Compound & Case & Method & Remark & Result \\
\hline
amorphous multicomponent oxide with In, Ga and Zn cations in a mole ratio of 10:1:1 & O atom (neighbours In at 2.17 Å (which has 6 O), In at 2.23 Å (6 O), In at 2.23 Å (6 O), In at 2.28 Å (5 O)), defect-free quenched configuration #1, spectral broadening 1 eV, measured ZnO peak used as the energy calibration standard & r2SCAN with half a core hole & such values missed their lab check; a learned potential made the glass & X-ray absorption onset E_onset at the O K edge (0.25 Mb criterion) 531.03 eV; normalized first moment of the O K-edge XAS spectrum over 528–548 eV 538.08 eV; energy position of peak 1 of 2 in the O K-edge X-ray absorption near-edge structure 533.8 eV; E_peak (O K-edge XAS, 2nd of 2 peaks) 538.9 eV \\
amorphous Ga2O3 (a-Ga2O3) & O atom (neighbours Ga at 1.87 Å (which has 4 O), Ga at 1.89 Å (4 O), Ga at 1.90 Å (5 O); 2.65 Å from the defect) at an O vacancy (charge 0; the missing O was bonded to 3 Ga; nearest metals Ga at 1.5 Å, Ga at 1.6 Å, Ga at 2.5 Å, Ga at 3.3 Å and Ga at 3.3 Å), broadened by 1 eV, energy scale aligned to the experimental peak of ZnO & r2SCAN with a full core hole & such values missed their lab check; a learned potential made the glass & X-ray absorption onset E_onset at the O K edge (0.25 Mb criterion) 532.90 eV; normalized first moment of the O K-edge XAS spectrum over 528–548 eV 538.79 eV; energy position of peak 1 of 4 in the O K-edge X-ray absorption near-edge structure 534.6 eV; E_peak (O K-edge XAS, 2nd of 4 peaks) 539.4 eV; energy position of peak 3 of 4 in the O K-edge absorption spectrum 541.8 eV; E_peak (O K-edge XAS, peak 4 of 4) 546.2 eV \\